Q: What does WC give for the (001) surface of TaW₃Mo₈ intermetallic [Immm] (14.2 Å film) (remark: doubtful: it includes the strain energy of another functional's geometry)?
A: The E_surf is 3.8 J/m².

Q: What does PET-MAD-S 1.6 (machine-learned potential) give for the (100) surface of barium strontium zinc phosphide (BaSrZnP₂) [Cmc2₁] (8.5 Å film)?
A: The E_surf is 0.9 J/m².

Q: What does DFT (LDA) give for the (110) surface of Co2Pd3Ni4 [C2/m] (10.2 Å film) (remark: doubtful: it includes the strain energy of another functional's geometry)?
A: The E_surf is 2.8 J/m².

Q: What does PET-OMat-S (machine-learned potential) give for the (001) surface of Pt₂Cu intermetallic [I4/mmm] (5.6 Å film)?
A: The E_surf is 1.8 J/m².